r²SCAN+rVV10 gives P21/c ZrO2(110) on Fm-3m Au(100) (remark: an idealized interface; this method failed its lab check) an inverse interface capacitance with frozen ions of 1.3 m²/F and an added equivalent oxide thickness with frozen ions of 0.5 Å.
r²SCAN+rVV10 predicts that C(100) [Fd-3m]/VN(100) [Fm-3m] (remark: carriers leaked into the film; an idealized interface; this method failed its lab check) has an inverse interface capacitance with frozen ions of -1.1 m²/F and an added equivalent oxide thickness with frozen ions of -0.4 Å.
r²SCAN+rVV10 predicts that Mg(OH)2(0001) [P-3m1]/Ir(111) [Fm-3m] (remark: carriers leaked into the film; an idealized interface; this method failed its lab check) has an inverse interface capacitance with frozen ions of -1.6 m²/F and an added equivalent oxide thickness with frozen ions of -0.6 Å.
r²SCAN+rVV10 predicts that MgO(100) [Fm-3m]/MoN(10-10) [P6_3mc] (remark: an idealized interface; this method failed its lab check) has an inverse interface capacitance with frozen ions of 1.4 m²/F and an added equivalent oxide thickness with frozen ions of 0.5 Å.
r²SCAN+rVV10 gives epitaxial BaTiO3/Ge(001), with 4 added O atoms (remark: an idealized interface; not checked against measurements) an inverse interface capacitance with frozen ions of 9.9 m²/F and an added equivalent oxide thickness with frozen ions of 3.4 Å.
r²SCAN+rVV10 predicts that SrF2(110) [Fm-3m]/Al(110) [Fm-3m] (remark: an idealized interface; this method failed its lab check) has an inverse interface capacitance with frozen ions of 1.3 m²/F and an added equivalent oxide thickness with frozen ions of 0.5 Å.
r²SCAN+rVV10 gives La2O3(110) [Ia-3]/Pt(110) [Fm-3m] (remark: an idealized interface; this method failed its lab check) an inverse interface capacitance with frozen ions of -0.7 m²/F and an added equivalent oxide thickness with frozen ions of -0.2 Å.
r²SCAN+rVV10 predicts that BN(110) [F-43m]/Mo(110) [Im-3m] (remark: an idealized interface; this method failed its lab check) has an inverse interface capacitance with frozen ions of -1.5 m²/F and an added equivalent oxide thickness with frozen ions of -0.5 Å.
r²SCAN+rVV10 predicts that ZnGa2O4(110) [Fd-3m]/Ni(110) [Fm-3m] (remark: an idealized interface; this method failed its lab check) has an inverse interface capacitance with frozen ions of -1.8 m²/F and an added equivalent oxide thickness with frozen ions of -0.6 Å.
r²SCAN+rVV10 gives ZrO2(110) [P2_1/c]/TiN(100) [Fm-3m] (remark: an idealized interface; this method failed its lab check) an inverse interface capacitance with frozen ions of -0.4 m²/F and an added equivalent oxide thickness with frozen ions of -0.1 Å.
r²SCAN+rVV10 gives SiO2(101) [P4_12_12]/graphene (remark: an idealized interface; this method failed its lab check) an inverse interface capacitance with frozen ions of 2.2 m²/F and an added equivalent oxide thickness with frozen ions of 0.7 Å.
r²SCAN+rVV10 gives Si2N2O(110) [Cmc2_1]/W(100) [Im-3m] (remark: an idealized interface; this method failed its lab check) an inverse interface capacitance with frozen ions of -1.8 m²/F and an added equivalent oxide thickness with frozen ions of -0.6 Å.
r²SCAN+rVV10 gives YF3(010) [Pnma]/RuAl(100) [Pm-3m] (remark: an idealized interface; this method failed its lab check) an inverse interface capacitance with frozen ions of 0.7 m²/F and an added equivalent oxide thickness with frozen ions of 0.2 Å.
r²SCAN+rVV10 predicts that SiO2(100) [P4_12_12]/Fe(110) [Im-3m] (remark: an idealized interface; this method failed its lab check) has an inverse interface capacitance with frozen ions of -1.6 m²/F and an added equivalent oxide thickness with frozen ions of -0.6 Å.
r²SCAN+rVV10 predicts that Pn-3m SiC2N4(111), distorted by relaxation, on P4/mmm TiAl(101) (remark: an idealized interface; this method failed its lab check) has an inverse interface capacitance with frozen ions of -4.0 m²/F and an added equivalent oxide thickness with frozen ions of -1.4 Å.
r²SCAN+rVV10 gives HfO2(001) [P4_2/nmc] (distorted by relaxation)/W(100) [Im-3m] (remark: an idealized interface; this method failed its lab check) an inverse interface capacitance with frozen ions of -1.1 m²/F and an added equivalent oxide thickness with frozen ions of -0.4 Å.